- Hf<sub>6</sub>SiBi<sub>2</sub> [No. 157], neutral hafnium vacancy (11-fold site), 27-atom supercell, referenced to the pure elements: DFT (PBEsol) formation energy 1.51 eV
- GeSi2C2Sn [P63mc], neutral Sn-on-Ge antisite, 36-atom cell, from the pure elements: hybrid DFT (HSE06) (remark: doubtful: it includes the strain energy of another functional's geometry) formation energy 1.64 eV
- Ca2IrRh3 [R-3m], neutral Ir vacancy, 24-atom cell, from the pure elements: DFT (LDA) (remark: doubtful: it includes the strain energy of another functional's geometry) formation energy 1.70 eV
- Ca2Au3InAl4 [P-4m2], neutral N interstitial, 30-atom cell, from the pure elements: hybrid DFT (HSE06) (remark: doubtful: it includes the strain energy of another functional's geometry) formation energy -0.06 eV
- Cd<sub>6</sub>SSe<sub>4</sub>Te [No. 8], neutral cadmium vacancy (site 2 of 6), 36-atom supercell, referenced to the pure elements: hybrid DFT (HSE06) (remark: doubtful: it includes the strain energy of another functional's geometry) formation energy 4.16 eV
- Co<sub>9</sub>WNb<sub>2</sub> [No. 123], neutral tungsten vacancy, 48-atom supercell, referenced to the pure elements: DFT (r2SCAN) formation energy 3.36 eV
- Zn<sub>4</sub>AgAu<sub>3</sub> [No. 166], neutral gold vacancy (14-fold site), 32-atom supercell, referenced to the pure elements: PET-OMAD-S (machine-learned potential) formation energy 0.90 eV
- Au<sub>3</sub>Mg<sub>2</sub>Ca<sub>3</sub> [No. 193], neutral antisite magnesium on the calcium sublattice, 32-atom supercell, referenced to the pure elements: DFT (r2SCAN) formation energy 0.52 eV
- CoHfAs [No. 62], neutral cobalt vacancy, 24-atom supercell, referenced to the pure elements: DFT (PBEsol) formation energy 1.06 eV
- Al3N2P [I-4m2], neutral P vacancy, 54-atom cell, from the pure elements: DFT (r2SCAN) formation energy 1.14 eV
- In<sub>4</sub>CdMgO<sub>8</sub> [No. 12], neutral native oxygen interstitial, 28-atom supercell, referenced to the pure elements: vdW-DF-cx (remark: doubtful: it includes the strain energy of another functional's geometry) formation energy 1.31 eV
- La2CoPdC [P4/mmm], neutral La vacancy, 30-atom cell, from the pure elements: SOGGA (remark: doubtful: it includes the strain energy of another functional's geometry) formation energy 3.35 eV
- Nb<sub>5</sub>Ta<sub>6</sub> [No. 12], neutral antisite niobium on the tantalum sublattice (site 1 of 3), Ta-rich environment, 33 atoms per supercell: r²SCAN+SOC (remark: doubtful: it includes the strain energy of another functional's geometry) formation energy -0.01 eV
- CdMgSSe [No. 8], neutral selenium vacancy (next to 3 Cd and 1 Mg), 36-atom supercell, referenced to the pure elements: DFT (LDA) (remark: doubtful: it includes the strain energy of another functional's geometry) formation energy 3.24 eV
- YRhGe [Pnma], neutral H interstitial, 24-atom cell, from the pure elements: DFT (LDA) (remark: doubtful: it includes the strain energy of another functional's geometry) formation energy -0.50 eV
- Sn3Ge7Si2 [C2], neutral Ge-on-Si antisite, 36-atom cell, from the pure elements: DFT (r2SCAN) formation energy -0.11 eV
- AlPt<sub>4</sub>Sc<sub>2</sub>Ge [No. 38], neutral antisite aluminum on the platinum sublattice (next to 1 Al, 2 Ge, 4 Pt and 4 Sc), 24-atom supercell, referenced to the pure elements: hybrid DFT (HSE06) (remark: doubtful: it includes the strain energy of another functional's geometry) formation energy 1.32 eV
- Mg3TiTa3N8 [R-3m], neutral Ta-on-Mg antisite, 30-atom cell, from the pure elements: hybrid DFT (HSE06) (remark: doubtful: it includes the strain energy of another functional's geometry) formation energy -0.52 eV
- CuHf<sub>5</sub>Sb<sub>3</sub> [No. 193], neutral antisite hafnium on the antimony sublattice, 36-atom supercell, referenced to the pure elements: PET-OMat-S (machine-learned potential) formation energy 1.50 eV
- Ca6Mg2N [Fm-3m], neutral Ca vacancy, 36-atom cell, from the pure elements: rMS-RPBEl (remark: doubtful: it includes the strain energy of another functional's geometry) formation energy 1.21 eV
- ordered HgS<sub>0.75</sub>Se<sub>0.25</sub> [No. 156], neutral antisite sulfur on the selenium sublattice (site 2 of 2), 48-atom supercell, referenced to the pure elements: DFT (PBEsol) formation energy -0.03 eV
- La5Ag2In [I4/mcm], neutral Ag-on-La antisite (14-fold site), 32-atom cell, from the pure elements: PET-OMat-S (machine-learned potential) formation energy 0.05 eV
- LaYBiTe [R3m], neutral Bi-on-Y antisite, 52-atom cell, from the pure elements: hybrid DFT (HSE06) (remark: doubtful: it includes the strain energy of another functional's geometry) formation energy 2.97 eV
- Hf3PTe3 [P21/m], neutral Hf vacancy (12-fold site), 28-atom cell, from the pure elements: hybrid DFT (HSE06) (remark: doubtful: it includes the strain energy of another functional's geometry) formation energy 3.14 eV
- Zn<sub>2</sub>Cu<sub>2</sub>PdTi<sub>2</sub> [No. 166], neutral antisite palladium on the zinc sublattice, 28-atom supercell, referenced to the pure elements: hybrid DFT (HSE06) (remark: doubtful: it includes the strain energy of another functional's geometry) formation energy -0.21 eV
- AlTi<sub>2</sub> [No. 139], neutral hydrogen interstitial, Ti-rich environment, 27 atoms per supercell: DFT (LDA) (remark: doubtful: it includes the strain energy of another functional's geometry) formation energy -1.05 eV
- ScPdSi [P31m], neutral Pd vacancy, 27-atom cell, from the pure elements: hybrid DFT (HSE06) (remark: doubtful: it includes the strain energy of another functional's geometry) formation energy 3.04 eV
- Ta<sub>3</sub>ZrCa<sub>3</sub>N<sub>8</sub> [No. 166], neutral tantalum vacancy, 30-atom supercell, referenced to the pure elements: r²SCAN+SOC (remark: doubtful: it includes the strain energy of another functional's geometry) formation energy 9.97 eV
- Cu4GaP10 [R3m], neutral Cu interstitial, 30-atom cell, from the pure elements: SevenNet-l3i5 (machine-learned potential) formation energy 0.71 eV
- Sc3Ag4Ge2 [P31m], neutral N interstitial, 27-atom cell, from the pure elements: r²SCAN+SOC (remark: doubtful: it includes the strain energy of another functional's geometry) formation energy -0.46 eV
- AgCN<sub>4</sub>H<sub>4</sub> [No. 2], neutral native hydrogen interstitial, 40-atom supercell, referenced to the pure elements: r²SCAN+D3(BJ)-ATM (remark: doubtful: the cell isn't fully relaxed) formation energy 1.08 eV
- Sb<sub>2</sub>STe<sub>2</sub> [No. 2], neutral antisite sulfur on the antimony sublattice (next to 2 S and 4 Te), 30-atom supercell, referenced to the pure elements: MS0 (remark: doubtful: it includes the strain energy of another functional's geometry) formation energy 1.13 eV